First-principles data

We ran PBEsol on a neutral Ge vacancy (site 1 of 2) in GeSi2N4 (Pm) (28-atom cell, from the pure elements) and found that its formation energy is 9.10 eV.

When neutral V_S (3-fold site) in La4 Mg1 O1 S6 (P63mc) (pure-element reservoirs, 24-atom supercell) is calculated with PBE+D3 (remark: doubtful: it includes the strain energy of another functional's geometry), the formation energy is 4.51 eV.

When neutral Vac_Nb in Nb1 S4 V1 (P-6m2) (pure-element reservoirs, 24-atom supercell) is calculated with LDA (remark: doubtful: it includes the strain energy of another functional's geometry), the formation energy is 5.83 eV.

We ran PBE+D3(BJ) on neutral As_Ga (site 2 of 2) in Al1 As5 Ga2 In2 (R3m) (pure-element reservoirs, 40-atom supercell) (remark: doubtful: it includes the strain energy of another functional's geometry) and found that its formation energy is 1.84 eV.

When a neutral W-on-Se antisite in 2H-WSe2 (P63/mmc) (under +0.5% of biaxial strain in the (0001) plane, 24-atom cell, W-rich) is calculated with PET-OMat-S (machine-learned potential) (remark: doubtful: it includes the strain energy of another functional's geometry), the formation energy is 4.44 eV.

We ran LDA on a neutral Sn vacancy in ilmenite CdSnO3 (R-3) (30-atom cell, from the pure elements) (remark: doubtful: it includes the strain energy of another functional's geometry) and found that its formation energy is 11.39 eV.

When neutral Mg_Hg in Hg1 Mg2 Se1 Te2 (I-4m2) ((001) biaxial strain ε = +2.4% (indexed on the ordered crystal's axes), 30 atoms per cell, elemental reference states) is calculated with PBE (remark: doubtful: it includes the strain energy of another functional's geometry), the formation energy is -1.44 eV.

When neutral V_Zn (site 1 of 4) in Cd1 S3 Zn2 (P3m1) (pure-element reservoirs, 36-atom supercell) is calculated with PBE, the formation energy is 4.00 eV.

When neutral V_Si (site 2 of 3) in C3 Ge2 Si5 (Cm) (pure-element reservoirs, 30-atom supercell) is calculated with vdW-DF-C09 (remark: doubtful: it includes the strain energy of another functional's geometry), the formation energy is -0.04 eV.

We ran MACE-MPA-0 (machine-learned potential) on neutral Au_S in Au2 S1 (Pn-3m) (24-atom cell, Au-rich growth conditions) and found that its formation energy is 3.40 eV.

We ran PBE+D3(BJ) on neutral S_Cl in demicheleite-(Cl) (BiSCl) (Pnma) (pure-element reservoirs, 24-atom supercell) and found that its formation energy is 2.26 eV.

We ran PET-OMat-S (machine-learned potential) on neutral Li_i in Cl5 K1 Sn2 (Fmmm) (pure-element reservoirs, 32-atom supercell) and found that its formation energy is -1.07 eV.